Simulation summary

InAgMg [I4mm, #107] by DFT-r2SCAN -> bare conduction-electron plasma energy E_p 7.11 eV, lowest bare plasma energy over all polarisations 3.45 eV, lowest plasmon excitation energy 10.23 eV, localized surface plasmon resonance quality factor −ε_1/ε_2 at 633 nm 0.31, absorptance averaged over the solar spectrum in the opaque limit 23 %, daylight transmittance of a 10 nm film 13 %
Cu2Sb [C2/m] by r2SCAN+rVV10 -> bare conduction-electron plasma energy E_p 6.22 eV, lowest bare plasma energy over all polarisations 5.28 eV, lowest plasmon excitation energy 14.98 eV, localized surface plasmon resonance quality factor −ε_1/ε_2 at 633 nm 0.69, absorptance averaged over the solar spectrum in the opaque limit 30 %, daylight transmittance of a 10 nm film 26 %
Rh3ErB [Pm-3m, #221] by DFT-r2SCAN -> bare conduction-electron plasma energy E_p 3.66 eV, lowest plasmon excitation energy 13.66 eV, absorptance averaged over the solar spectrum in the opaque limit 48 %, daylight transmittance of a 10 nm film 16 %, mean ε2 over 800–2500 nm (interband only, no Drude term) 14
Ac4B4Br5 [C2/m] by r2SCAN+rVV10 -> bare conduction-electron plasma energy E_p 1.71 eV, lowest bare plasma energy over all polarisations 0.04 eV, lowest plasmon excitation energy 1.84 eV, interband absorption onset energy 0.43 eV, extent of the optically clear region above the plasmon energy 0.00 eV, absorptance averaged over the solar spectrum in the opaque limit 69 %
Pd8Sb2P [C2/m, #12] by DFT-r2SCAN -> bare conduction-electron plasma energy E_p 4.24 eV, lowest bare plasma energy over all polarisations 2.90 eV, localized surface plasmon resonance quality factor −ε_1/ε_2 at 633 nm 0.15, absorptance averaged over the solar spectrum in the opaque limit 42 %, daylight transmittance of a 10 nm film 31 %, spectral width of the hyperbolic regime 0.00 eV
InSnSb [P63mc] by r2SCAN+rVV10 -> bare conduction-electron plasma energy E_p 5.11 eV, lowest bare plasma energy over all polarisations 4.88 eV, lowest plasmon excitation energy 13.44 eV, localized surface plasmon resonance quality factor −ε_1/ε_2 at 633 nm 0.77, absorptance averaged over the solar spectrum in the opaque limit 29 %, daylight transmittance of a 10 nm film 13 %
Ca2Zn4AlGe3 [P-4m2] by DFT-r2SCAN -> bare conduction-electron plasma energy E_p 4.37 eV, lowest bare plasma energy over all polarisations 1.42 eV, lowest plasmon excitation energy 13.99 eV, absorptance averaged over the solar spectrum in the opaque limit 46 %, daylight transmittance of a 10 nm film 19 %, spectral width of the hyperbolic regime 0.62 eV
BaHg [Pm-3m] by DFT-r2SCAN -> bare conduction-electron plasma energy E_p 5.02 eV, lowest plasmon excitation energy 3.64 eV, extent of the optically clear region above the plasmon energy 0.00 eV, localized surface plasmon resonance quality factor −ε_1/ε_2 at 633 nm 0.73, absorptance averaged over the solar spectrum in the opaque limit 33 %, daylight transmittance of a 10 nm film 39 %
GaVNbC [P63mc, #186] by DFT-r2SCAN -> bare conduction-electron plasma energy E_p 4.05 eV, lowest bare plasma energy over all polarisations 2.78 eV, lowest plasmon excitation energy 18.09 eV, absorptance averaged over the solar spectrum in the opaque limit 47 %, daylight transmittance of a 10 nm film 21 %, spectral width of the hyperbolic regime 0.00 eV
In2Cu2PdNiHf2 [P-4m2, #115] by DFT-r2SCAN -> bare conduction-electron plasma energy E_p 3.90 eV, lowest bare plasma energy over all polarisations 3.77 eV, lowest plasmon excitation energy 13.47 eV, localized surface plasmon resonance quality factor −ε_1/ε_2 at 633 nm 0.12, absorptance averaged over the solar spectrum in the opaque limit 49 %, daylight transmittance of a 10 nm film 36 %
InZnPdHf [F-43m, #216] by DFT-r2SCAN -> bare conduction-electron plasma energy E_p 5.25 eV, lowest plasmon excitation energy 13.19 eV, interband absorption onset energy 0.67 eV, localized surface plasmon resonance quality factor −ε_1/ε_2 at 633 nm 0.03, absorptance averaged over the solar spectrum in the opaque limit 46 %, daylight transmittance of a 10 nm film 31 %
V2NbB4 [Immm, #71] by DFT-r2SCAN -> bare conduction-electron plasma energy E_p 4.90 eV, lowest bare plasma energy over all polarisations 4.62 eV, localized surface plasmon resonance quality factor −ε_1/ε_2 at 633 nm 0.04, absorptance averaged over the solar spectrum in the opaque limit 41 %, daylight transmittance of a 10 nm film 24 %, mean ε2 over 800–2500 nm (interband only, no Drude term) 36